Q: What does rev-vdW-DF2 give for the band of the O-H stretch of OH bonded to Ga (one mode per cell) at the reacting site after the step O-H* + O-ZnEt* → (O)2Zn* + C2H6 (earlier: ZnEt2 binds at O-H and loses Et as C2H6) on amorphous InGaZnO₄ surface with 6.9 OH groups per nm² (1.2 nm² surface cell) (remark: such values missed their lab check in r2SCAN+rVV10; one small patch, and a learned potential made the glass; the product may have lower forms)?
A: The harmonic frequency is 3674 cm-1.

Q: What does r2SCAN+rVV10 give for the band of the Hf-N stretch of N bonded to two C, Hf and Zn (mixed with the skeletal bend at N bonded to two C, Hf and Zn; skeletal bend at Zn bonded to N and three O; one mode per cell) at the reacting site after the step Zn-O-H* + Hf(NMe2)4 → Zn-O-Hf(NMe2)3* + HNMe2 (earlier: ZnMe2 binds at O-H and loses Me as CH4, then H2O replaces the grafted group's Me with OH, releasing CH4) on OH-terminated α-cristobalite SiO₂(101) with 4.9 single Si-OH groups per nm² (1.6 nm² surface cell) (remark: such values missed their lab check in r2SCAN+rVV10; the product may have lower forms)?
A: The harmonic frequency is 495 cm-1 and the harmonic wavenumber ν̃ of the deuterated analogue (D instead of H) is 439 cm-1.

Task: estimate the r2SCAN+rVV10 result for the band of the S-H stretch of weakly hydrogen-bonded SH2 bonded to Zn (one mode per cell) at the reacting site after the step S-H* + HfCl4 → S-HfCl3* + HCl on H₂S/zb-ZnS(110) (one molecule per top-layer Zn, 1/3 dissociated into SH and H) (1.2 nm² surface cell) (remark: the product may have lower forms).
Answer: harmonic frequency 2435 cm-1 and harmonic wavenumber ν̃ of the deuterated analogue (D instead of H) 1750 cm-1

Task: estimate the r²SCAN result for an oxygen self-interstitial neighboring indium-site zirconium in cubic In₂O₃ (charge -1, C1 symmetry, local vibrational mode: the highest of 5) (remark: its lab check passed, but had no case like this).
Answer: harmonic vibrational frequency 732 cm-1, harmonic frequency calculated in the 80-atom host supercell with one k-point 753 cm-1, harmonic wavenumber after ¹⁶O → ¹⁸O isotopic substitution of the defect's oxygen 720 cm-1 and harmonic vibrational frequency with one ¹⁶O atom 2.50 Å from the defect's O replaced by ¹⁸O 722 cm-1

Q: What does rev-vdW-DF2 give for the band of the C-H stretch of CH bonded to two C and Ru (4 modes per cell) at the reacting site after the step O-H* + Ru(EtCp)(dmpd) → O-Ru(EtCp)* + Hdmpd (dmpd = 2,4-dimethylpentadienyl) on HfO₂(1̄11) (monoclinic, hydroxylated, terminal OH 2.3/nm², bridging OH 2.3/nm²) (1.3 nm² surface cell) (remark: such values missed their lab check in r2SCAN+rVV10; the product may have lower forms)?
A: The harmonic vibrational frequency (intensity-weighted average) is 3121 cm-1.

Q: What does GGA-PBEsol give for the band of the rock of AsH2 bonded to Ge (one mode per cell) at the reacting site after the step AsH3(g) → AsH2* + H* (at the two atoms of one dimer (bare Ge and bare Ge)) on clean Si(001)-2×1, with its top two layers of Ge (2.4 nm² cell) (remark: the product may have lower forms)?
A: The harmonic frequency is 594 cm-1.

Task: estimate the HSE06 at r2SCAN's lattice result for hydrogen in an interstitial position neighboring lanthanum-site germanium in hexagonal La₂O₃ (charge +2, C1 symmetry, local vibrational mode: the 3rd highest of 3 found about its light atoms, a bend or wag of H across its bond to O).
Answer: harmonic vibrational frequency 782 cm-1

Task: estimate the GGA-PBEsol result for the band of the antisymmetric deformation of CH3 bonded to Al (10 modes per cell) at the reacting site after the step O-SiMe3* + Al2Me6 → O-Al2Me5* + SiMe4 (earlier: SiMe3(NMe2) binds at O-H and loses NMe2 as HNMe2) on hydroxylated α-Al₂O₃(0001) (15.3 bridging OH/nm²) (1.4 nm² surface cell) (remark: such values missed their lab check in r2SCAN+rVV10; the product may have lower forms).
Answer: harmonic vibrational frequency (intensity-weighted average) 1390 cm-1

Q: What does r2SCAN+rVV10 give for a loss peak (mostly the bend of NH bonded to two Si) in the infrared difference spectrum (after less before, reacting groups only, field normal to the surface, 20 cm-1 line width) of the step N-H* + SiCl4 → N-SiCl3* + HCl on β-Si3N4(0001) with 6.0 NH2 and 6.0 NH per nm² (1.5 nm² cell) (remark: such values missed their lab check in r2SCAN+rVV10; the product may have lower forms)?
A: The harmonic frequency is 1220 cm-1.

Q: What does RPBE at r2SCAN's lattice give for B on Al's site next to B on Al's site in wurtzite AlN [P63mc] (charge +1, C1 symmetry, local vibrational mode: the 2nd highest of 2)?
A: The harmonic vibrational frequency is 968 cm-1.

Task: estimate the r²SCAN result for a vacancy of N next to interstitial H in BN [F-43m] (charge +2, C3v symmetry, local vibrational mode: the only one) (remark: the H fills the vacancy; may lie within the host's longitudinal optical band).
Answer: harmonic vibrational frequency 1331 cm-1 and harmonic frequency calculated in the 96-atom host supercell with one k-point 1361 cm-1

Q: What does r2SCAN+rVV10 give for the band of the bend of SiH bonded to three Ru (mixed with the antisymmetric stretch of H bonded to Ru and Si; the lower in wavenumber of 2 such; 2 modes per cell) at the reacting site before the step SiH3* → SiH2* + H* (earlier: SiH4 dissociates at its bond to H) on bare ruthenium (0001) substrate (1.0 nm² surface cell) (remark: such values missed their lab check in r2SCAN+rVV10; other bonds also changed, which the equation doesn't show)?
A: The harmonic vibrational frequency (intensity-weighted average) is 523 cm-1 and the harmonic wavenumber ν̃ of the deuterated analogue (D instead of H) is 398 cm-1.